Computed values

compound, space group, system, theory, result
wurtzite BeTe, -, -, PBE+D3(BJ), electron effective mass 0.25 m0
Al2PAs, P-4m2, +4.5% biaxial strain in the (001) plane, PBEsol, "elastic constant C33 83.80 GPa; elastic constant C44 55.21 GPa; E(ε) − E(0) 29.00 meV atom⁻¹; direction-averaged in-plane stress σip (positive for tension) 4.574 GPa; Poisson's ratio from the Hill-averaged bulk and shear moduli 0.244; speed of sound (longitudinal, polycrystalline) 6.377 km s⁻¹"
Hf3MoAl2N2, P3m1, -, PBEsol, atomic volume 14.8 Å³ per atom
L1₁-ordered PtCu, -, external pressure of 1.5 GPa, PBE, computed Eg 0.00 eV